Computed values

| compound | space group | case | theory | remark | result |
|---|---|---|---|---|---|
| IrAl | Pm-3m | unsupported Ø 1.33 nm nanowire with [111] axial orientation, made, 54 atoms per repeat, as Al27Ir27 | PBEsol on rescaled r²SCAN geometries | functionals differ widely on its moments; its moments gain little, and may vanish with more k-points | max. site magnetic moment 0.00 μB |
| β-Si3N4 | P63/m | interstitial C, net spin 1 μB at charge +1 and 2 μB at charge 0, in a metastable form at charge 0 | HISS | such values missed their lab check | lattice relaxation energy in charge state +1, starting from the relaxed structure of charge state 0 1.50 eV |
| amorphous SiO2 with a surface OH concentration of 4.1 × 10¹⁴ cm⁻² | - | etch step (*O)SiF3 + SF4(g) → *OSF3 + SiF4(g) (SF4 breaking the last Si-O back bond; once the site has reacted with 2 HF), at the Si that starts bonded to F at 1.56, F at 1.57, F at 1.57 and O at 1.60 Å, whose 1.60 Å bond breaks, 1.45 nm² cell | HSE06-D3(BJ)//r²SCAN+rVV10 with a ωB97M-V cluster correction | not checked against measurements; one patch of a glass that a learned potential made; one site of one small amorphous model; the surface is metastable, as it has a lower form | pre-reaction adsorption energy (negative = favorable) -0.43 eV; ΔE (separated reactants → separated products) 0.39 eV; relative energy of the adsorbed product state (separated reactants = 0) -0.02 eV |
| missing oxygen atom in amorphous In-Ga-Zn oxide with In, Ga and Zn in the atomic ratio 1:4:1 | - | mean over sites | HSE06 (relaxed in HSE06) | a learned potential made the glass; not checked against measurements; the RPA puts such levels lower in energy; some of its traps are shallow in r2SCAN, and may ionise in a larger cell | trap depth Ec − Et (2+/0) 0.22 eV; thermodynamic transition level ε(+2/0) measured downwards from the CBM, after any downhill hop in each charge state 0.17 eV; +2/0 charge transition level below the conduction-band edge, without any site change between charge states 0.37 eV |
| otherwise H-covered 4H-SiC(000-1) with bilayer steps | - | reaction SiH2Cl* + H* → SiH2* + HCl(g) (elimination from an adsorbed fragment; the group's Cl leaves with the other site's H, and its Si atom bonds to that site) at an atom of a step's edge and the lower terrace's nearest (Si-SiH2Cl and C-H), 2.62 nm² cell | r²SCAN+rVV10 | - | Bader partial charge of the reacting carbon atom at the transition state -2.52 e; Bader partial charge of the reacting hydrogen atom at the transition state 0.29 e; Bader partial charge of the reacting silicon atom at the transition state 1.89 e; Bader partial charge of the reacting chlorine atom at the transition state -0.64 e |
| reactant complex of the gas-phase abstraction TaH3Cp2 + H → TaH2Cp2 + H2 | - | doublet | PW6B95-D3(BJ)//ωB97X-D3(BJ) | not checked against measurements; strong spin-orbit coupling is left out | enthalpy relative to the separated reactants at 298 K -2.2 kJ/mol |
| bixbyite In2O3 | Ia-3 | Ni on In's site, charge -1, spin 1, on the In site with 6 O at a mean 2.18 Å, about S6 symmetry, nucleus: In with 6 O at 2.17 to 2.19 Å, 5.08 Å from the atom with the most spin, mean of 6 alike | PBEsol on HSE06 geometries | the isotropic part lacks core polarization | ¹¹⁵In isotropic hyperfine constant -18.7 MHz; axial component of the ¹¹⁵In hyperfine tensor, (A∥ − a_iso)/2 0.09 MHz |
| the Si adatom on Os/Si-terminated CsCl-type OsSi(110) | - | ideal cut | r²SCAN + transition-state theory with r²SCAN vibrations | this method missed its lab check on pure metals' adatoms; this ideal face wouldn't be stable in equilibrium; uses lower magnetic states in which it wasn't relaxed | log10 D of the defect itself, not weighted by its concentration, in cm²/s at 300 °C across [001] -6.4 |
| defective WZ Zn0.67Mg0.33O with an uncompensated vacancy fraction of 6.25% on the O sublattice | - | stress-free, one quasi-random Zn32Mg16O45 cell | r2SCAN | not checked against measurements | c-axis longitudinal speed of sound under open-circuit conditions 6.39 km s⁻¹ |
| MoO2Cl2 on unpassivated, bare Co(0001) | - | coverage 1.19 per nm², intact | r²SCAN+rVV10 | partly dissociated, with a bond stretched by over 18%; at best metastable, as a reacted form is lower in r2SCAN+rVV10 | Bader charge on the adsorbate (net, positive for electron loss) -1.25 e; change in work function on adsorption (ΔΦ) 0.33 eV; absolute Hirshfeld spin moment of the adsorbate 0.48 μB |
| non-crystalline In–Ga–Zn oxide with [In]:[Ga]:[Zn] = 1:2:1 | - | O atom (bonded to 1 In and 2 Ga; 3.52 Å from the defect) at an O vacancy (charge +2; the missing O was bonded to 1 Ga and 3 Zn; nearest metals Zn at 2.2 Å, Zn at 2.4 Å, Ga at 2.7 Å, Zn at 2.9 Å and In at 3.5 Å) | r2SCAN | not checked against measurements; a learned potential made the glass; without the cell's charged background, about 0.2 eV higher per unit of positive charge; with the core hole its sign may differ | initial-state chemical shift of the O 1s binding energy from its mean in the defect-free film -0.34 eV; initial-state chemical shift of the O 1s XPS binding energy from the same atom's defect-free value -0.05 eV |
| InGaZnO4 | P2/m | Hf on In's site next to a vacancy of In, Ga and Zn ordered in rows, charge -1, spin 1/2, on the In site with 6 O at a mean 2.19 Å and the In site with 6 O at a mean 2.19 Å, about C1 symmetry, nucleus: O with 1 Zn at 2.02 Å and 2 In at 2.23 Å, with the most spin | HSE06 | - | oxygen-17 hyperfine interaction tensor eigenvalue closest to zero 82.1 MHz; intermediate-magnitude principal value of the ¹⁷O hyperfine tensor 83.0 MHz; ¹⁷O HFC principal value Aii (greatest in magnitude) -316 MHz; core-polarisation term of the isotropic ¹⁷O HFCC 114 MHz |
| pristine (100) surface of TiN | - | reaction [Cl]* + Ru(EtCp)2 → EtCp* + [Cl]Ru(EtCp) (Ru(EtCp)2 = bis(ethylcyclopentadienyl)ruthenium) at a full inhibitor layer of chlorotrimethylsilane (bound by SiMe3Cl → SiC3H9* + Cl*; 2.2 per nm²), less one molecule per cell,, 1.78 nm² cell | rev-vdW-DF2//r²SCAN+rVV10 | not checked against measurements | ΔE_rxn (separated reactants → separated products) 2.07 eV |
| interstitial Ir in amorphous Ru70Ta30 | - | relaxed from the largest voids, mean over sites | r2SCAN | a learned potential made the glass | atoms-in-molecules (AIM) charge on Ir in its relaxed site -1.08 e; Ir Bader volume at the local minimum 18.2 Å³; magnetic moment of Ir at its equilibrium site 0.0 μB; minimum interatomic distance to Ir at its resting site 2.53 Å |
| gas-phase reaction RhCp(CO)(thf) → RhCp(thf) + CO | - | thf: tetrahydrofuran | a collision-limit estimate on ωB97M(2)//PBE0-D3(BJ) | not checked against measurements | log10 of the upper-bound first-order rate constant (s⁻¹) in the high-pressure limit at 200 °C -6.4; log10 of the upper-bound first-order rate constant (s⁻¹) in the high-pressure limit at 300 °C -2.0; log10 of the upper-bound first-order rate constant (s⁻¹) in the high-pressure limit at 400 °C 1.1 |
| ligand substitution in aqueous medium according to [Cu(H2O)4]⁺ + C6H4N3⁻ → [Cu(C6H4N3)(H2O)] + 3 H2O | - | ligand, in any protonation state: benzotriazole | r²SCAN-D4/SMD//B3LYP-D4 with 12 explicit outer waters | the same calculation in ωB97M-V/SMD missed its lab check; the method's mean absolute error on like measurements is 1.9 log units | binding constant expressed as log10 K at 25 °C 10.0 |